Calculated properties

## alpha-quartz SiO₂ [P3₂21], C_Si-C_Si complex, charge +1, C1 symmetry, local vibrational mode: the 3rd highest of 5
RPBE at r²SCAN's lattice results
remark: its lab check passed, but had no case like this
harmonic frequency ω: 1446 cm^-1

## clean GaN(0001)-2×2 with Ga adatoms, band of the antisymmetric stretch of H bonded to two Ga (mixed with the symmetric stretch of H bonded to two Ga; one mode per cell) at the reacting site after the step H2O(g) → OH* + H* (at an adatom and the nearest rest atom (bare Ga and bare Ga)), supercell cross-section 1.0 nm²
r²SCAN+rVV10 results
remark: the product may have lower forms
harmonic frequency ω: 1372 cm^-1
vibrational wavenumber in the harmonic approximation with hydrogen exchanged for deuterium: 971 cm^-1

## monoclinic HfO2 [P21/c], vacancy of O next to interstitial H, charge -2, at a 4-fold site of O, C1 symmetry, local vibrational mode: the highest of 3
r2SCAN results
harmonic frequency ω: 1504 cm^-1
harmonic wavenumber with deuterium substituted for the hydrogen atom of the defect: 1071 cm^-1

## hydroxylated α-Al₂O₃(0001) surface with 15.3 bridging OH groups per nm², band of the bend of OH bonded to two Al (the highest in wavenumber of 3 such; one mode per cell) at the reacting site after the step O-H* + SiMe3(NMe2) → O-SiMe3* + HNMe2, supercell cross-section 1.4 nm²
rev-vdW-DF2 results
remark: such values missed their lab check in r2SCAN+rVV10; the product may have lower forms
harmonic frequency ω: 1073 cm^-1

## gaseous InH2Br⁻, doublet, anion of: bromodihydridoindium
ωB97X-D3(BJ) results
harmonic wavenumber of normal mode 1 of 6 in order of increasing frequency: 186 cm^-1
harmonic wavenumber of normal mode 2 of 6 in order of increasing frequency: 407 cm^-1
harmonic wavenumber of normal mode 3 of 6 in order of increasing frequency: 500 cm^-1
harmonic wavenumber of normal mode 4 of 6 in order of increasing frequency: 605 cm^-1
harmonic wavenumber of normal mode 5 of 6 in order of increasing frequency: 1584 cm^-1
harmonic wavenumber of normal mode 6 of 6 in order of increasing frequency: 1590 cm^-1

## rutile SnO₂ [P4₂/mnm], Hᵢ-In_Sn complex, charge 0, C1 symmetry, local vibrational mode: the 2nd highest of 3, a bend or wag of H across its bond to O
HSE06 at r²SCAN's lattice results
harmonic frequency ω: 1183 cm^-1

## NH₂/NH-terminated β-Si₃N₄(0001) (6.0 NH₂ nm⁻², 6.0 NH nm⁻²), band of the Si-N stretch of NH2 bonded to Si (mixed with the motion of the slab's own bonds; one mode per cell) at the reacting site before the step N-H* + SiH3(NiPr2) → N-SiH3* + HNiPr2, supercell cross-section 1.5 nm²
rev-vdW-DF2 results
remark: such values missed their lab check in r2SCAN+rVV10
harmonic frequency ω: 813 cm^-1

## gaseous IrHCl⁺, triplet, cation of: chlorohydridoiridium
ωB97X-D3(BJ) results
harmonic wavenumber of normal mode 1 of 3 in order of increasing frequency: 479 cm^-1
harmonic wavenumber of normal mode 2 of 3 in order of increasing frequency: 606 cm^-1
harmonic wavenumber of normal mode 3 of 3 in order of increasing frequency: 2427 cm^-1

## (111) surface of germanium covered by hydrogen atoms, band of the bend of GeH bonded to three Ge (2 modes per cell) at the reacting site before the step GeH3(g) + H* → GeH4(g) (at a surface Ge atom), supercell cross-section 1.2 nm²
r²SCAN+rVV10 results
intensity-weighted band centre (harmonic): 571 cm^-1
vibrational wavenumber in the harmonic approximation with hydrogen exchanged for deuterium: 407 cm^-1

## 4H-SiC, Oᵢ-Ga_Si complex, 4H polytype, charge +1, Cs symmetry, local vibrational mode: the highest of 3, mainly a stretch of C-O
r2SCAN results
harmonic frequency ω: 1335 cm^-1
harmonic LVM frequency with the defect's ¹⁶O replaced by ¹⁸O: 1303 cm^-1
wavenumber ν̃ in the harmonic approximation (C-13 rather than C-12 at a site 1.31 Å away from the defect's O): 1306 cm^-1

## (2×1) phase of H-covered Si(001), band of the antisymmetric B-H stretch of BH2 bonded to two Si (one mode per cell) at the reacting site after the step BH3(g) + H* → BH2* + H2(g) (at a surface Si atom), supercell cross-section 2.4 nm²
PBEsol results
remark: the product may have lower forms
harmonic frequency ω: 2504 cm^-1

## otherwise H-covered Si0.25Ge0.75(001)-2×1, band of the Si-Si stretch of SiH3 bonded to Si (mixed with the motion of the slab's own bonds; 2 modes per cell) at the reacting site after the step Si2H6(g) → SiH3* + SiH3* (at the two atoms of one dimer (bare Si and bare Si)), 2.5 nm² cell
rev-vdW-DF2 results
remark: the product may have lower forms
intensity-weighted band centre (harmonic): 449 cm^-1

## bare ruthenium (0001) substrate, gain peak (mostly the antisymmetric deformation of CH3 bonded to N) in the infrared difference spectrum (after less before, reacting groups only, field normal to the surface, 20 cm-1 line width) of the step Hf(NMe2)4 → Hf(NMe2)3* + NMe2*, supercell cross-section 1.0 nm²
r²SCAN+rVV10 results
remark: such values missed their lab check in r2SCAN+rVV10; the product may have lower forms
harmonic frequency ω: 1486 cm^-1

## gaseous MoClI, name: chloroiodomolybdenum
ωB97X-D3(BJ) results
harmonic wavenumber of normal mode 1 of 3 in order of increasing frequency: 57 cm^-1
harmonic wavenumber of normal mode 2 of 3 in order of increasing frequency: 242 cm^-1
harmonic wavenumber of normal mode 3 of 3 in order of increasing frequency: 410 cm^-1

## 2H-WS₂, Hᵢ defect, 2H polytype, at the measured lattice, charge -1, Cs symmetry, local vibrational mode: the 3rd highest of 4, a bend or wag of H across its bond to S
PBEsol results
harmonic frequency ω: 641 cm^-1

## bare copper (111) substrate, band of the C-C stretch of CH bonded to two C (mixed with the bend of CH bonded to two C; the 3rd highest in wavenumber of 3 such; one mode per cell) at the reacting site after the step aniline → NHPh* + H* (aniline dissociates at a bond to H), supercell cross-section 0.9 nm²
rev-vdW-DF2 results
remark: such values missed their lab check in r2SCAN+rVV10; the product may have lower forms
harmonic frequency ω: 1014 cm^-1

## InGaZnO4 [P2/m], N on O's site next to Zn on Ga's site, Ga and Zn ordered in rows, charge +3, C1 symmetry, local vibrational mode: the highest of 3
HSE06 at r²SCAN's lattice results
remark: its lab check passed, but had no case like this
harmonic frequency ω: 1175 cm^-1

## diamond (C), Cᵢ-As_C complex, charge 0, Cs symmetry, local vibrational mode: the highest of 4 found about its light atoms, mainly a stretch of C-C
r2SCAN results
remark: the defect's name may not fit its relaxed structure; the defect has a further local mode, which wasn't calculated
harmonic frequency ω: 1850 cm^-1
harmonic wavenumber ν̃ with the defect's carbon-12 atom replaced by carbon-13: 1824 cm^-1
harmonic LVM frequency ω with ¹³C instead of ¹²C at one neighbour 1.33 Å from the defect C atom: 1811 cm^-1

## gaseous N2H⁻, singlet, in loosely held pieces, anion of: diazenyl radical
ωB97X-D3(BJ) results
harmonic wavenumber of normal mode 1 of 3 in order of increasing frequency: 92 cm^-1
harmonic wavenumber of normal mode 2 of 3 in order of increasing frequency: 96 cm^-1
harmonic wavenumber of normal mode 3 of 3 in order of increasing frequency: 2496 cm^-1

## c-BN, Nᵢ defect, charge -1, D2d symmetry, local vibrational mode: the highest of 2, mainly a stretch of N-N
r2SCAN results
harmonic frequency ω: 1668 cm^-1
harmonic wavenumber after ¹⁴N → ¹⁵N isotopic substitution at the defect N atom: 1642 cm^-1
ω_harm (¹⁴N → ¹⁵N at an N 1.31 Å from the defect N): 1642 cm^-1

## beta-Ga₂O₃ [C2/m], Hᵢ-V_Ga complex, charge -1, at a 4-fold site of Ga, Cs symmetry, local vibrational mode: the 2nd highest of 2, a bend or wag of H across its bond to O
PBEsol at r²SCAN's lattice results
harmonic frequency ω: 874 cm^-1

## hydroxylated MgO(111), with 13.1 bridging OH per nm², gain peak (mostly the O-H stretch of weakly hydrogen-bonded OH bonded to Hf and three Mg) in the infrared difference spectrum (after less before, reacting groups only, field normal to the surface, 20 cm-1 line width) of the step O-H* + HfCl4 → O-HfCl3* + HCl, supercell cross-section 0.9 nm²
r²SCAN+rVV10 results
remark: such values missed their lab check in r2SCAN+rVV10; the product may have lower forms
harmonic frequency ω: 3682 cm^-1

## gaseous SiCl2Br⁻, singlet, anion of: bromodichlorosilyl radical
ωB97X-D3(BJ) results
harmonic wavenumber of normal mode 1 of 6 in order of increasing frequency: 126 cm^-1
harmonic wavenumber of normal mode 2 of 6 in order of increasing frequency: 132 cm^-1
harmonic wavenumber of normal mode 3 of 6 in order of increasing frequency: 193 cm^-1
harmonic wavenumber of normal mode 4 of 6 in order of increasing frequency: 334 cm^-1
harmonic wavenumber of normal mode 5 of 6 in order of increasing frequency: 406 cm^-1
harmonic wavenumber of normal mode 6 of 6 in order of increasing frequency: 439 cm^-1

## zircon (ZrSiO₄), Hᵢ-V_O complex, charge -1, C1 symmetry, local vibrational mode: the 2nd highest of 2
RPBE at r²SCAN's lattice results
remark: may lie within the host's longitudinal optical band
harmonic frequency ω: 1096 cm^-1